When Ga2AlNP2 (#119) is calculated with PET-OMAD-S+D3(BJ) (machine-learned potential), the elastic tensor component C44 is 66.22 GPa, the Poisson's ratio νH in the Hill approximation is 0.298, the empirical-model Hv is 7.690 GPa, the longitudinal sound velocity vl (polycrystalline) is 6.605 km/s, the vt (polycrystal) is 3.543 km/s and the elastic Debye temperature θD is 462.4 K.
We ran PET-OMAD-S (machine-learned potential) on CsLiZnO2 (cesium lithium zinc oxide) (#156) and found that its elastic tensor component C44 is 29.28 GPa, its Poisson's ratio νH in the Hill approximation is 0.273, its longitudinal sound velocity vl (polycrystalline) is 4.697 km/s, its vt (polycrystal) is 2.623 km/s and its elastic Debye temperature θD is 357.5 K.
We ran PET-OMAD-S (machine-learned potential) on ScHfRhZn (P4mm) and found that its elastic tensor component C44 is 55.60 GPa, its Poisson's ratio νH in the Hill approximation is 0.331, its longitudinal sound velocity vl (polycrystalline) is 4.191 km/s, its vt (polycrystal) is 2.109 km/s and its elastic Debye temperature θD is 272.4 K.
When TlGa3Al2P6 (thallium gallium aluminum phosphide) (#156) is calculated with GFN1-xTB (tight binding), the elastic tensor component C44 is 26.68 GPa, the Poisson's ratio νH in the Hill approximation is 0.283, the longitudinal sound velocity vl (polycrystalline) is 5.218 km/s, the vt (polycrystal) is 2.869 km/s and the elastic Debye temperature θD is 332.6 K.
When VGe2W3 (#123) is calculated with MACE-MPA-0 (machine-learned potential), the elastic tensor component C44 is 61.53 GPa, the Poisson's ratio νH in the Hill approximation is 0.353, the longitudinal sound velocity vl (polycrystalline) is 4.707 km/s, the vt (polycrystal) is 2.243 km/s and the elastic Debye temperature θD is 306.6 K.
We ran GGA-PBEsol on RuCuGa2 (P4/mmm) and found that its elastic tensor component C44 is 89.81 GPa, its Drude ħω_p (rms average over x, y and z) is 6.087 eV, its basal-plane Drude plasma energy ħω_p is 6.459 eV, its free-carrier plasma energy in the c direction is 5.262 eV, its orientation-averaged ρλ product is 9.151 10⁻¹⁶ Ω m² and its bulk resistivity × MFP, basal plane is 8.163 10⁻¹⁶ Ω m².
We ran SevenNet-l3i5 (machine-learned potential) on LaFe2SiP (#107) and found that its elastic tensor component C44 is 62.43 GPa, its Poisson's ratio νH in the Hill approximation is 0.285, its longitudinal sound velocity vl (polycrystalline) is 5.283 km/s, its vt (polycrystal) is 2.897 km/s and its elastic Debye temperature θD is 382.0 K.
We ran rVV10 on Sn2GeSSe5 (#156) and found that its elastic tensor component C44 is 7.51 GPa and its Poisson's ratio νH in the Hill approximation is 0.328.
We ran GGA-PBEsol on In2GaAl2Sb5 (indium gallium aluminum antimonide) (#160) and found that its elastic tensor component C44 is 22.10 GPa, its Poisson's ratio νH in the Hill approximation is 0.281, its empirical-model Hv is 3.737 GPa, its longitudinal sound velocity vl (polycrystalline) is 3.980 km/s, its vt (polycrystal) is 2.197 km/s and its elastic Debye temperature θD is 231.6 K.
When intermetallic TaRu2Ag (#119) is calculated with MACE-MPA-0 (machine-learned potential), the elastic tensor component C44 is 91.94 GPa and the Poisson's ratio νH in the Hill approximation is 0.361.
We ran HSE on intermetallic Zn2PdNi (#123) and found that its elastic tensor component C44 is 99.62 GPa, its Poisson's ratio νH in the Hill approximation is 0.293, its longitudinal sound velocity vl (polycrystalline) is 5.092 km/s, its vt (polycrystal) is 2.756 km/s and its elastic Debye temperature θD is 388.8 K.
When Zn5SSe2Te2 (R3m) is calculated with PET-OMAD-S+D3(BJ) (machine-learned potential), the elastic tensor component C44 is 21.79 GPa, the Poisson's ratio νH in the Hill approximation is 0.318, the longitudinal sound velocity vl (polycrystalline) is 4.201 km/s, the vt (polycrystal) is 2.172 km/s and the elastic Debye temperature θD is 254.1 K.